DFT results

Task: estimate the r2SCAN+rVV10 shifted to the HSE06 gap result for ZnGaAlTe2Se2 (C2).
Answer: refractive index at 589 nm normal to the ab plane 2.90, index of refraction along b at a wavelength of 589 nm 2.90 and refractive index na at 589 nm 3.08

Q: What does r2SCAN+rVV10 shifted to the HSE06 gap give for C14H20N2O2 (P21/c)?
A: The index of refraction along b at a wavelength of 589 nm is 1.70, the n(589 nm) at 35° from the a axis is 1.71 and the refractive index at 33° from [001] at a wavelength of 589 nm is 1.89.

Task: estimate the r2SCAN shifted to the HSE06 gap result for K2PdO2 (Immm).
Answer: refractive index na at 589 nm 2.19, index of refraction along b at a wavelength of 589 nm 2.02 and refractive index n in the crystallographic c direction at λ = 589 nm 1.87

Q: What does r2SCAN+rVV10 shifted to the HSE06 gap give for thallium plutonium iodide (TlPuI4) (C2/m)?
A: The refractive index n for 589 nm light polarised nearly normal to the b–c plane is 2.12, the index of refraction at 6° to the b-axis for a wavelength of 589 nm is 2.17 and the refractive index at 4° from [001] at a wavelength of 589 nm is 2.23.

Task: estimate the r2SCAN+U shifted to the HSE06 gap result for La2CoMnO6 (R-3).
Answer: refractive index for 589 nm light polarised normal to the c axis 2.66 and refractive index n in the crystallographic c direction at λ = 589 nm 2.61

Task: estimate the r2SCAN+rVV10 shifted to the HSE06 gap result for C17H8Br2F4O2 (P-1).
Answer: n(589 nm) at 23° from the a axis 1.62, index of refraction at 25° to the b-axis for a wavelength of 589 nm 1.91 and refractive index at 29° from [001] at a wavelength of 589 nm 2.22

Task: estimate the r2SCAN shifted to the HSE06 gap result for Eu2H2BrCl (P4mm).
Answer: refractive index for 589 nm light polarised normal to the c axis 2.17 and refractive index n in the crystallographic c direction at λ = 589 nm 2.09

Task: estimate the r2SCAN+rVV10 shifted to the HSE06 gap result for Ba2MnInS5 (Cmc21).
Answer: refractive index na at 589 nm 1.92, index of refraction along b at a wavelength of 589 nm 2.58 and refractive index n in the crystallographic c direction at λ = 589 nm 2.47

Q: What does r2SCAN+U+rVV10 shifted to the HSE06 gap give for K3Mn2I2Cl5 (I4/mmm)?
A: The refractive index for 589 nm light polarised normal to the c axis is 1.82 and the refractive index n in the crystallographic c direction at λ = 589 nm is 1.86.

Q: What does r2SCAN+U+rVV10 shifted to the HSE06 gap give for cerium manganese iodide (CeMnI6) (P-31m)?
A: The refractive index for 589 nm light polarised normal to the c axis is 2.55 and the refractive index n in the crystallographic c direction at λ = 589 nm is 1.87.

Q: What does r2SCAN+rVV10 shifted to the HSE06 gap give for C9H15N9OZn (Cc)?
A: The refractive index at 28° from [001] at a wavelength of 589 nm is 1.60, the n(589 nm) at 60° from the a axis is 1.67 and the index of refraction along b at a wavelength of 589 nm is 1.69.

Q: What does r2SCAN+U+rVV10 shifted to the HSE06 gap give for Cs3NaCr2Cl9 (P-3m1)?
A: The refractive index for 589 nm light polarised normal to the c axis is 1.59 and the refractive index n in the crystallographic c direction at λ = 589 nm is 1.54.